Calculated properties

Al1 As2 I2 V1 in Cm, -3% uniaxial deformation along [010]
functional: PBE+D3(BJ)
longest distance from As to its first shell of neighbours: 2.586 Å
mean transverse strain: 0.183 %

Al4 As1 Ba2 P3 in P21, -1% uniaxial deformation along [100]
functional: PBE
longest distance from As to its first shell of neighbours: 2.569 Å
mean transverse strain: 0.365 %

As2 F12 K1 Rb1 in P-1, (001)-plane biaxial strain: -1.6%
functional: PBEsol
longest distance from As to its first shell of neighbours: 1.754 Å
strain normal to the (001) plane: 0.828 %

As2 Ga1 In2 P1 in Cm, -1% uniaxial deformation along [001]
functional: PBEsol
longest distance from As to its first shell of neighbours: 2.641 Å
mean transverse strain: 0.266 %